Within rev-vdW-DF2, solid W(C9H14N2)(CO)5 (C9H14N2 has SMILES C=CCN1[C-]=[N+](CC=C)CC1) (molecular solid, space group: P21/c, formula units per primitive cell: 4) is found to have a dens. of 2.017 g/cm3, a lattice parameter along the unique axis of 10.638 Å and a lowest optical phonon frequency at Γ of 25 cm⁻¹.